First-principles data

r2SCAN50 run on SnSr₂I₆ (space group No. 12) finished: computed band gap Eg = 5.13 eV
LAK run on In₃GaSb₃As (space group No. 25) finished: computed band gap Eg = 0.00 eV